Crystal	System	Functional	Shortest Nb–O(carboxyl) bond length [Å]	Greatest interatomic distance between niobium and a carboxyl oxygen bonded to it [Å]	Nb–O_oxo distance [Å]	Minimum niobium–oxygen bond length to an OH ligand [Å]	Longest Nb–OH bond length [Å]	Nb–O distance to the aqua ligand [Å]
aqueous [NbO(C2H3O2)(C2H4O2)(OH)2(H2O)] complex	distorted octahedral, singlet, ligand bound by 2 carboxyl O, protonated at carboxyl O; ligand, in any protonation state: acetate	B3LYP-D4/C-PCM with no outer waters	2.109	2.359	1.726	1.934	1.944	2.272